Calculated properties

Iridium-193 Mössbauer spectra of Sr3YIr8 [R3m] was studied in r2SCAN meta-GGA, where its mean isomer shift against Ir metal equals 1.18 mm/s.
Iridium-193 Mössbauer spectra of LaYIr2Ga4 [Amm2] was studied in r2SCAN meta-GGA, where its mean isomer shift against Ir metal equals 0.67 mm/s.